First-principles data

formula	symmetry	functional	result
C2H9N5O7	P-1	r²SCAN+rVV10	mean Bader basin volume (C) 7.7 Å³; mean Bader basin volume (H) 2.6 Å³; mean Bader basin volume (O) 14.4 Å³; mean Bader basin volume (N) 9.5 Å³
rhombohedral LaCuO3	-	r2SCAN	mean Bader basin volume (La) 17.1 Å³; mean Bader basin volume (Cu) 7.1 Å³; mean Bader basin volume (O) 11.1 Å³
Ca13Mg2	P-1	r2SCAN	mean Bader basin volume (Ca) 33.5 Å³; mean Bader basin volume (Mg) 75.9 Å³
Cs2KPmCl6	P2_1/c	r²SCAN+rVV10	mean Bader basin volume (Cs) 40.2 Å³; mean Bader basin volume (K) 20.1 Å³; mean Bader basin volume (Pm) 17.6 Å³; mean Bader basin volume (Cl) 37.4 Å³
C10H12CuN6S2	P2_1/c	r²SCAN+rVV10	mean Bader basin volume (Cu) 11.0 Å³; mean Bader basin volume (C) 10.1 Å³; mean Bader basin volume (N) 13.6 Å³; mean Bader basin volume (H) 6.0 Å³; mean Bader basin volume (S) 31.6 Å³
Sc2IrPd	P4/mmm	r2SCAN	mean Bader basin volume (Sc) 10.1 Å³; mean Bader basin volume (Ir) 25.0 Å³; mean Bader basin volume (Pd) 23.5 Å³
TiIn	Pmma	r2SCAN	mean Bader basin volume (Ti) 14.3 Å³; mean Bader basin volume (In) 24.6 Å³
CsEuZnSe3	Cmcm	r²SCAN+rVV10	mean Bader basin volume (Cs) 38.0 Å³; mean Bader basin volume (Eu) 18.4 Å³; mean Bader basin volume (Zn) 14.6 Å³; mean Bader basin volume (Se) 37.8 Å³